First-principles data

Compound; Symmetry; Case; Method; Mean electron effective mass [m_e]; measured
w-boron nitride; P6_3mc; -; revPBE; 0.42; -
tetragonal Al2InSbAs2; I-4m2; -; GGA-PBE; 0.05; -
rutile tin dioxide; P4_2/mnm; biaxial ε∥ = -0.8%, (001) plane; DFT-LDA; 0.18; unstrained SnO2 (P42/mnm): electron mass = 0.3 m_e (density-of-states)
rock-salt LiCl; Fm-3m; -; GGA-PBEsol; 0.46; -
wurtzite zinc oxide; P6_3mc; biaxial ε∥ = +2.25%, (0001) plane; PW91; 0.15; unstrained ZnO (wurtzite, P63mc): electron mass = 0.27 m_e
tetragonal CdTl2Cl4; I4/mmm; -; rSCAN; 0.40; -
rhombohedral ordered Mg0.5Zn0.5Se; R-3m; -; WC; 0.22; -
orthorhombic cadmium sulphide (CdS); Cmc2_1; -; GLLB-SC; 0.17; CdS (wurtzite, P63mc): electron mass = 0.205 m_e (single crystal, exciton magneto-absorption)